[MS2] hexagonal AgAl (space group No. 187): calculated bandgap = 0.00 eV
[PBEsol] trigonal TiNb2MoN4 (space group No. 164), nitrogen-site carbon (next to 3 Mo and 3 Nb), doped with 6.25% carbon: density of states within about 0.4 eV of the Fermi energy = 0.392 states/eV per atom
[optB88-vdW] trigonal Ti3Se4Te2 (space group No. 164), tellurium-site arsenic, site fraction 1/8: density of states within about 0.4 eV of the Fermi energy = 0.404 states/eV per atom
[PW91] tetragonal ZrTaC2(110) surface (space group No. 123), t_film = 6.9 Å (remark: doubtful: it includes the strain energy of another functional's geometry): surface formation energy = 1.41 J m⁻²